Ti3Sn (Pm-3m, #221) by PBE → net magnetization 0.00 μB/atom